DFT results

| Crystal | Symmetry | Functional | Result |
|---|---|---|---|
| Ag2TeSe2S | Cmc21 | r2SCAN+SOC | spin-splitting energy ΔE (VB) 39 meV; magnitude of the conduction-band spin splitting 55 meV |
| Ba5SrTe6 (barium strontium telluride) | C2/m | r2SCAN+SOC | spin-splitting energy ΔE (VB) 0.00 meV; valence-band linear Rashba/Dresselhaus spin-splitting coefficient 0.00 eV Å; magnitude of the conduction-band spin splitting 0.00 meV; conduction-band spin-splitting constant α 0.00 eV Å |
| Ta12MoO33 (tantalum molybdenum oxide) | C2 | r2SCAN+SOC | spin-splitting energy ΔE (VB) 0.00 meV; magnitude of the conduction-band spin splitting 0.00 meV |
| C32H32N2O4S4 | P-1 | r2SCAN+SOC | spin-splitting energy ΔE (VB) 0.00 meV; valence-band linear Rashba/Dresselhaus spin-splitting coefficient 0.00 eV Å; magnitude of the conduction-band spin splitting 0.00 meV; conduction-band spin-splitting constant α 0.00 eV Å |